First-principles data

magnesium aluminum oxide spinel(100) surface by r²SCAN -> ionisation energy 6.53 eV